| compound | space group | case | functional | remark | vacuum work function [eV] |
|---|---|---|---|---|---|
| BaCa2Mg | P4mm | (110) surface, 11.6 Å film | optPBE-vdW | - | 2.82 |
| tetragonal Y2Sb (001) surface | P4/nmm | 8.4 Å slab | PBEsol | - | 2.63 |
| monoclinic Ca5Pt2 (001) surface | C2/c | 11.2 Å slab | HSE06 | - | 2.89 |
| hexagonal Ca3ZnAl3Sn2 (10-10) surface | P-62m | 12.6 Å slab | HSE06 | - | 3.09 |
| Zr2Sn | P4/nmm | (100) surface, 8.1 Å film | r²SCAN+rVV10 | - | 3.85 |
| Ag2In | - | film with its surfaces parallel to the (001) planes, thickness ≈ 12 Å, indexed as {0001} in the underlying hexagonal cell, Au substituted for the outermost In | BEEF-vdW | - | 4.84 |
| BaIrNiAs2 | I-4m2 | (100) surface, 6.0 Å film | rev-vdW-DF2 | - | 3.64 |
| tetragonal BaMn2PAs (100) surface | I4mm | 3.8 Å slab | HSE06 | doubtful | 3.73 |
| orthorhombic LaIrIn2 (010) surface | Cmcm | 10.2 Å slab | r2SCAN | - | 3.16 |
| Au2Ag2SnBi | I4mm | (100) surface, 6.2 Å film | r2SCAN | doubtful | 4.22 |
| Ti6In2O | Fm-3m | (111) surface, 9.5 Å film | PBEsol | - | 4.54 |
| orthorhombic ScPdIn2 (001) surface | Cmcm | 14.5 Å slab | HSE06 | - | 4.00 |
| tetragonal Hf2PdH2 (101) surface | I4/mmm | 12.2 Å slab | rev-vdW-DF2 | - | 3.94 |
| tetragonal ScZr3Cu4 (110) surface | P4/mmm | 4.5 Å slab | optB88-vdW | - | 3.60 |
| trigonal CdBiSb (11-20) surface | P3m1 | 12.8 Å slab | r2SCAN | - | 4.33 |
| trigonal RuIr2Si2 (11-20) surface | P-3m1 | 11.9 Å slab | PBEsol | - | 5.00 |
| hexagonal ZrCoC (10-10) surface | P-62m | 15.4 Å slab | r²SCAN+rVV10 | - | 3.42 |
| Hf3TaSe4Te4 | Cm | sheet, 2 layers | r²SCAN+D3(BJ) | - | 4.82 |
| rhombohedral WCo (11-20) surface | R-3m | 8.0 Å slab | PBEsol | - | 4.26 |
| CaAuAs | - | film with its surfaces parallel to the (11-20) planes, thickness t ≈ 11 Å (ordered-cell indices) | HSE06 | - | 3.84 |
| trigonal W2RuNi2Si4 (11-20) surface | P3m1 | 7.8 Å slab | r2SCAN | - | 4.65 |
| tetragonal YRh2Zn2 (100) surface | P4/mbm | 18.0 Å slab | HSE12 | - | 4.25 |
| BaSi2 | - | (010) film, about 8 Å thick, with La for the outermost Ba | SCAN+rVV10 | - | 4.00 |
| orthorhombic PtZn3 (100) surface | Pmmn | 8.7 Å slab | optB86b-vdW | - | 4.88 |